Simulation summary

Ga2Al9InP6Sb6 in P1, #1, middle dopant pair / DFT-HSE06 / d_min(In–In) 4.404 angstrom
Cd5InHg2Zn4S12 in Cm, close pair / DFT-r2SCAN / d_min(In–In) 4.046 angstrom